Calculated properties

According to r²SCAN, rhombohedral B3CSc4 in R-3m has a root mean square Fermi velocity of 3.08 10⁵ m/s and an ω_p,mid/ω_p,min of 6.6.